Simulation summary

crystal & symmetry & method & volume [Å3/atom] \\
\hline
Nb2S5 & I4/mmm & r²SCAN & 34 \\